DFT results

TaHfScO6 in P-31c / r2SCAN / formation energy from the elements: -3.5 eV atom⁻¹
CuNi2 in P2/m / r2SCAN (remark: doubtful: it includes the strain energy of another functional's geometry) / formation energy from the elements: 0.0 eV atom⁻¹
SnAuZr in Pnma / PBEsol / formation energy from the elements: -0.5 eV atom⁻¹
Sb2Ga2S5Se in C2 / PET-OMat-S+D3(BJ) (machine-learned potential) / formation energy from the elements: -0.4 eV atom⁻¹
Ti4AlSiC2 in P-6m2 / r2SCAN+SOC / formation energy from the elements: -0.9 eV atom⁻¹
ZnHgTe2 in P63mc / LDA / formation energy from the elements: -0.3 eV atom⁻¹
AlSBr in C2/m / RPA@r2SCAN / formation energy from the elements: -1.4 eV atom⁻¹
Co2VGeSi2 in P4/mmm / MS0 (remark: doubtful: it includes the strain energy of another functional's geometry) / formation energy from the elements: -0.2 eV atom⁻¹
americium disulfide in P21/m / MS1 (remark: not the ground state) / formation energy from the elements: -1.4 eV atom⁻¹
Sn2In3RhLa3 in P-62m / mBEEF (remark: doubtful: it includes the strain energy of another functional's geometry) / formation energy from the elements: -0.8 eV atom⁻¹
Co5Ni2RhRu2 in R-3m / PBEsol / formation energy from the elements: 0.3 eV atom⁻¹
La2MgCaO5 in Immm / r2SCAN / formation energy from the elements: -3.3 eV atom⁻¹